Computed values

compound  symmetry  case  method  remark  surface energy [J/m²]
Al5C3N  P63mc  (21-30) surface  r²SCAN  -  1.84
ReTa3La12O28(001) surface  No. 6  -  r²SCAN  -  1.15
Ba3Sr9Bi4I4Br8  C2/m  (100) surface  r²SCAN  perhaps lowered by a distortion  0.52
Sm6ReO12  R-3  (0001) surface  r²SCAN  -  0.85
Au3Pt2NaO6(110) surface  No. 12  -  r²SCAN  -  1.08
LiMnPd14S16  C2  (011) surface  r²SCAN  -  0.80
Ti2Mo4CoAl  R-3m  (11-26) surface  r²SCAN  -  2.70
(SF6)(F2)  P-1  (01-1) surface  r2SCAN+rVV10  -  0.08
SnNi2Nd2(013) surface  No. 71  without spin polarization  r²SCAN  -  1.21
Pa2CaCO4(10-11) surface  No. 166  -  r²SCAN  may be polar  1.66
Sn3Ni4Zr3(103) surface  No. 119  without spin polarization  r²SCAN  -  1.78
Zr19NiBr19(0001) surface  No. 148  without spin polarization  r2SCAN+rVV10  -  0.18
Al3WSc2(02-21) surface  No. 166  -  r²SCAN  -  1.85
InSb2Se3S3(100) surface  No. 8  -  r2SCAN+rVV10  -  0.34
Nd3As3Se2(100) surface  No. 12  -  r2SCAN+rVV10  -  0.56
BaLa2CdSe5  I4/mcm  (001) surface  r2SCAN+rVV10  -  0.67
TiAl2Ge  P42/mmc  (111) surface  r²SCAN  -  1.23
LaCaGe3(134) surface  No. 70  -  r²SCAN  -  0.74
In2ZnSiP4(102) surface  No. 82  -  r2SCAN+rVV10  -  0.97
RuSrGe3(101) surface  No. 107  -  r²SCAN  -  0.99
Mg7PbAg16Ge8Se32(001) surface  No. 1  -  r²SCAN  -  0.37
Al2MnO5(001) surface  No. 63  -  r²SCAN  -  1.33
NiCo3Mn2(021) surface  No. 65  -  r²SCAN  -  2.40
Li4Mg3Zn9In4S20  P1  (100) surface  r2SCAN+rVV10  may be polar  0.80
K2N2O5(10-1) surface  No. 2  -  r²SCAN  -  0.15
InCl  Cmcm  (010) surface  r2SCAN+rVV10  -  0.18
Sn2Ti2F15(100) surface  No. 1  -  r2SCAN+U+rVV10  -  0.23
WRh2O6(100) surface  No. 136  -  r2SCAN+U  -  1.64
ordered Mg0.25Zn0.75O(120) surface  No. 31  -  r²SCAN  -  1.24
NH4CuF3(100) surface  No. 140  -  r²SCAN  -  0.12
CsNbTeO6  P4122  (102) surface  r²SCAN  may be polar  1.10
SrSn2Bi  Cmcm  (111) surface  r2SCAN+rVV10  -  0.55